At the r2SCAN level, interstitial As at the Σ7 (321)[-111] symmetric tilt grain boundary in diamond-cubic Si (most stable site, charge 0, one solute atom per 1.66 nm²) shows a shortest As-Si distance from the solute of 2.31 Å, a Hirshfeld magnetic moment of the As solute of 0.02 μB and a Voronoi volume of the As solute of 22.1 Å³.